First-principles data

With r2SCAN with spin–orbit coupling, we obtain for holes in CaCuAs (P6₃/mmc) (remark: The undoped crystal's own electrons and holes change the coefficient by 10 μV/K or more up to 10¹⁹ per cm³ at 300 K, up to 10¹⁹ at 600 K and up to 10²⁰ at 900 K, and the second set's often at heavier doping and lower temperature too. Those values hang on the gap, and on giving electrons and holes the same relaxation time. r2SCAN usually makes a gap too narrow. HSE06 gives these bands a gap of 0.48 eV) a (S²σ/τ)_max at T = 300 K of 4.1 ×10¹⁰ W/(m K² s), a (S²σ/τ)_max at T = 600 K of 12 ×10¹⁰ W/(m K² s) and a (S²σ/τ)_max at T = 900 K of 22 ×10¹⁰ W/(m K² s).